Be-doped polar orthorhombic ZrO2 (Pca2₁) with Be on 3.12% of cation sites and charge-compensating vacancies on 1.56% of O sites, stress-free, one quasi-random Zr31BeO63 cell, uniform polarization reversal with the polar and spacer layers swapping roles by PBEsol (remark: not checked against measurements) => polarization switching barrier 23.7 meV per formula unit, energy offset of the reversed-polarization state from the starting state, without dopant migration -6.3 meV per formula unit, spontaneous polarization P_s (half the switched charge along c) 47.0 μC/cm2
Ge-doped, O-deficient polar orthorhombic Pca2_1 Hf0.5Zr0.5O2 with Ge on 6.25% of cation sites and uncompensated vacancies on 1.56% of O sites, stress-free, one quasi-random Hf15Zr15Ge2O63 cell, uniform polarization reversal through the tetragonal structure by HSE06 on r²SCAN+rVV10 geometries (remark: not checked against measurements; the tetragonal structure is distorted) => polarization switching barrier 34.1 meV per formula unit
Pca2₁ HfO2 with Ga on 12.5% and Nb on 12.5% of the cation sites, stress-free, one quasi-random Hf24Ga4Nb4O64 cell, uniform polarization reversal through the tetragonal structure by r2SCAN (remark: not checked against measurements; the tetragonal structure is distorted) => polarization switching barrier 13.2 meV per formula unit, energy offset of the reversed-polarization state from the starting state, without dopant migration -12.4 meV per formula unit, spontaneous polarization P_s (half the switched charge along c) 30.5 μC/cm2
Y-doped polar orthorhombic Hf0.5Zr0.5O2 (Pca2₁) with Y on 6.25% of cation sites and charge-compensating vacancies on 1.56% of O sites, (001) film at -1% biaxial strain, one quasi-random Hf15Zr15Y2O63 cell, lowest unconstrained path found for polarization reversal in 32 formula units by r²SCAN+rVV10 (remark: not checked against measurements) => polarization switching barrier 32.2 meV per formula unit
polar orthorhombic (Pca21) Hf0.5Zr0.5O2 with Al on 12.5% of the cation sites and Ta on 12.5% of the cation sites, stress-free, one quasi-random Hf12Zr12Al4Ta4O64 cell, uniform polarization reversal with the polar and spacer layers swapping roles by r2SCAN (remark: not checked against measurements) => polarization switching barrier 8.0 meV per formula unit, energy offset of the reversed-polarization state from the starting state, without dopant migration 5.3 meV per formula unit, spontaneous polarization P_s (half the switched charge along c) 27.6 μC/cm2
polar orthorhombic (Pca21) ZrO2 with Ge on 3.12% of the cation sites, stress-free, one quasi-random Zr31GeO64 cell, uniform polarization reversal through the tetragonal structure by LDA (remark: not checked against measurements) => polarization switching barrier 23.4 meV per formula unit, energy offset of the reversed-polarization state from the starting state, without dopant migration 0.2 meV per formula unit, spontaneous polarization P_s (half the switched charge along c) 52.4 μC/cm2
Zr-substituted Pca2₁ HfO2, 25% of cation sites, stress-free, one quasi-random Hf24Zr8O64 cell, uniform polarization reversal through the tetragonal structure by HSE06 on r²SCAN+rVV10 geometries (remark: not checked against measurements) => polarization switching barrier 69.8 meV per formula unit
Ca-doped polar orthorhombic HfO2 (Pca2₁) with Ca on 3.12% of cation sites and charge-compensating vacancies on 1.56% of O sites, (111) film at -3% biaxial strain, one quasi-random Hf31CaO63 cell, uniform polarization reversal with the polar and spacer layers swapping roles by r²SCAN+rVV10 (remark: not checked against measurements) => polarization switching barrier 49.6 meV per formula unit, energy offset of the reversed-polarization state from the starting state, without dopant migration 34.4 meV per formula unit, spontaneous polarization P_s (half the switched charge along c) 54.6 μC/cm2, spontaneous polarization along the film normal 32.9 μC/cm2